Within AM05, neutral interstitial Cu (Cu(i)) in Au5Ag2Cu [C2/m] (32-atom cell, from the pure elements) (remark: doubtful: it includes the strain energy of another functional's geometry) is found to have an energy of formation of 1.39 eV.
Within PET-OMat-S (machine-learned potential), a neutral La vacancy in rhombohedral LaGaO3 [R-3c] (30-atom cell, from the pure elements) is found to have an energy of formation of 12.13 eV.
Neutral W on the Ta site (WTa) (14-fold site) in Ta8W [I4/mmm] (27-atom cell, W-rich) was studied in optPBE-vdW (remark: doubtful: it includes the strain energy of another functional's geometry), where its energy of formation equals -0.15 eV.
Within r2SCAN+rVV10+SOC, a neutral Ta vacancy defect (VTa) in Ti3TaWC5 [R3m] (40-atom cell, from the pure elements) (remark: doubtful: it includes the strain energy of another functional's geometry) is found to have an energy of formation of 6.62 eV.
A neutral P vacancy (next to 2 Al and 2 In) in In3Al3P2Sb4 [P1] (24-atom cell, from the pure elements) was studied in r2SCAN+D3(BJ)-ATM (remark: doubtful), where its energy of formation equals 2.69 eV.
A neutral Sc vacancy defect (VSc) in Sc3Pd2NiSn3 [P-62m] (27-atom cell, from the pure elements) was studied in r²SCAN, where its energy of formation equals 2.75 eV.
Within r²SCAN, a neutral Cu vacancy defect (VCu) in Cu2SiTe4 [I-42m] (35-atom cell, from the pure elements) is found to have an energy of formation of 0.96 eV.
Neutral Cd on the Zn site (CdZn) (site 1 of 5) in Cd2Zn5S6Se [R3m] (42-atom cell, from the pure elements) was studied in PBEsol, where its energy of formation equals 0.36 eV.